{"compound": "Cd4SiGe3N8", "space_group": "P-4", "method": "PBEsol", "CBM effective mass [mₑ]": 0.16}
{"compound": "Pd4NiAgIn6", "space_group": "I4/mmm", "method": "HSEsol", "average volume per atom [Å³/atom]": 16.9}
{"compound": "V6TeSe", "space_group": "P3", "system": "at 6 GPa", "method": "r²SCAN", "N(E) within ~0.4 eV of E_F [states/eV per atom]": 0.569}
{"compound": "IrRhZnAl", "space_group": "P4222", "method": "HSE06", "remark": "doubtful", "N(E) within ~0.4 eV of E_F [states/eV per atom]": 0.224}
{"compound": "Ga2TeSe", "space_group": "Ima2", "system": "+1.5% biaxial strain in the (001) plane", "method": "PBEsol", "average volume per atom [Å³/atom]": 24.6}
{"compound": "Na2ZnSiTe4", "space_group": "I-4", "system": "at 2 GPa", "method": "r²SCAN", "single-crystal elastic constant C44 [GPa]": 13.35}
{"compound": "MnCo2Pd9", "space_group": "P4/mmm", "method": "r²SCAN", "N(E) within ~0.4 eV of E_F [states/eV per atom]": 0.790, "spin polarization near the Fermi level [%]": -39.37, "arithmetic mean of the Voigt and Reuss shear moduli [GPa]": 61.81, "Hill-averaged Young's modulus [GPa]": 165.6, "single-crystal elastic constant C11 [GPa]": 218.1, "single-crystal elastic constant C12 [GPa]": 153.2}
{"compound": "ZrCu2Ni2In", "space_group": "P-4m2", "method": "PET-OMat-S (machine-learned potential)", "arithmetic mean of the Voigt and Reuss shear moduli [GPa]": 57.98, "Hill-averaged Young's modulus [GPa]": 152.5, "single-crystal elastic constant C11 [GPa]": 224.6, "single-crystal elastic constant C12 [GPa]": 79.70, "single-crystal elastic constant C13 [GPa]": 108.3, "single-crystal elastic constant C33 [GPa]": 195.9}
{"compound": "La3ZnN", "space_group": "P4/mmm", "method": "SevenNet-0 (machine-learned potential)", "arithmetic mean of the Voigt and Reuss shear moduli [GPa]": 16.29, "Hill-averaged Young's modulus [GPa]": 44.22, "single-crystal elastic constant C11 [GPa]": 71.22, "single-crystal elastic constant C12 [GPa]": 39.12, "single-crystal elastic constant C13 [GPa]": 45.71, "single-crystal elastic constant C33 [GPa]": 62.04}
{"compound": "HfZr2Pt2NiAl3", "space_group": "Imm2", "method": "SevenNet-l3i5 (machine-learned potential)", "arithmetic mean of the Voigt and Reuss shear moduli [GPa]": 22.22, "Hill-averaged Young's modulus [GPa]": 63.43, "max. Γ phonon freq. (computed cell) [cm-1]": 311.4, "Poisson's ratio ν_H in the Hill approximation": 0.427, "longitudinal wave speed c_L in a polycrystal [km/s]": 4.277, "transverse sound velocity v_t of the polycrystalline aggregate [km/s]": 1.527}
{"compound": "CoCu6", "space_group": "R-3", "method": "PBEsol", "N(E) within ~0.2 eV of E_F [states/eV per atom]": 0.728, "spin polarization near the Fermi level [%]": -53.57, "arithmetic mean of the Voigt and Reuss shear moduli [GPa]": 65.35, "Hill-averaged Young's modulus [GPa]": 174.2, "single-crystal elastic constant C11 [GPa]": 286.9, "single-crystal elastic constant C12 [GPa]": 128.8}
{"compound": "Cs3PSeS2", "space_group": "Cm", "system": "Cm order with 67% unlike pairs", "method": "DD-RSH-CAM", "calculated bandgap [eV]": 3.97}
{"compound": "W4S2Se5Te", "space_group": "P3m1", "method": "rev-vdW-DF2", "remark": "doubtful", "lattice parameter c [angstrom]": 26.12}
{"compound": "K3AgH4", "space_group": "Imm2", "method": "LDA", "remark": "doubtful: it includes the strain energy of another functional's geometry", "enthalpy of formation [eV atom⁻¹]": -0.22}
{"compound": "Ru2CuNiAl4", "space_group": "P4mm", "method": "PBEsol", "enthalpy of formation [eV atom⁻¹]": -0.57}
{"compound": "MgCd4Zn3Te8", "space_group": "P3m1", "method": "HSE06", "density ρ [g cm⁻³]": 5.365, "average nearest-neighbor distance [angstrom]": 2.737, "lattice parameter a [angstrom]": 4.512, "lattice parameter c [angstrom]": 29.68, "mean distance d_avg of the 4 nearest atoms from the Te site [angstrom]": 2.771}
{"compound": "Co3Ni2", "space_group": "P4/mmm", "method": "PET-OMat-S (machine-learned potential)", "bulk modulus B [GPa]": 182}
{"compound": "MgAgInTe3", "space_group": "Cm", "method": "M05-2X", "calculated bandgap [eV]": 3.66}
{"compound": "Mn13Co2", "space_group": "C2/m", "system": "at 7.5 GPa", "method": "PBEsol", "remark": "doubtful", "maximum first-shell Co–neighbour separation r_max [angstrom]": 2.426, "ΔV/V_0 [%]": -3.502}
{"compound": "Ti2TaCu6", "space_group": "P6/mmm", "system": "at 3 GPa", "method": "r²SCAN", "calculated bandgap [eV]": 0.00}
{"compound": "CS2", "space_group": "P42/mnm", "system": "at 0.5 GPa", "method": "mBJ", "calculated bandgap [eV]": 3.27}
{"compound": "Co3Cu", "space_group": "P-6m2", "method": "PBEsol+DMFT", "highest long-lived on-site d-electron moment in the paramagnetic (PM) phase [Bohr magnetons]": 0.773, "largest instantaneous d-shell moment m_inst [Bohr magnetons]": 1.603, "QP mass enhancement": 2.144}
{"compound": "Cd2Al3GaTe8", "space_group": "C2", "method": "HSE06", "calculated bandgap [eV]": 2.42}
{"compound": "Ag7Ni2", "space_group": "I4/mmm", "system": "started as I4/mmm", "method": "PBEsol", "average volume per atom [Å³/atom]": 15.2}
{"compound": "Sc2SeTe2", "space_group": "R-3m", "system": "+2.4% biaxial strain in the (0001) plane", "method": "rVV10", "calculated bandgap [eV]": 0.33}
{"compound": "Fe2SnSi", "space_group": "P4/mmm", "system": "on the lattice of Fe2GaSi", "method": "MACE-MPA-0 (machine-learned potential)", "single-crystal elastic constant C44 [GPa]": 182.7, "Poisson's ratio ν_H in the Hill approximation": 0.302, "longitudinal wave speed c_L in a polycrystal [km/s]": 7.753, "transverse sound velocity v_t of the polycrystalline aggregate [km/s]": 4.126, "Debye temperature (elastic) [K]": 613.8}
{"compound": "Ba4AsTe2Br", "space_group": "I4/mmm", "method": "r²SCAN", "bulk modulus B [GPa]": 29}
{"compound": "1T-TiSe2", "space_group": "P-3m1", "system": "at 0.5 GPa", "method": "rVV10", "bulk modulus B [GPa]": 43}
{"compound": "NiW8", "space_group": "I4/mmm", "system": "on the lattice of TiW8", "method": "SG4", "N(E) within ~0.2 eV of E_F [states/eV per atom]": 0.837}
{"compound": "Mo2Ta2S3Te5", "space_group": "P3m1", "method": "HSE06", "calculated bandgap [eV]": 0.00}
{"compound": "Ag2In2Te3S", "space_group": "C2", "method": "evGW0@PBEsol", "calculated bandgap [eV]": 0.76}
{"compound": "PbSnHgSe3", "space_group": "P2_1/m", "method": "r²SCAN", "CBM effective mass [mₑ]": 0.24}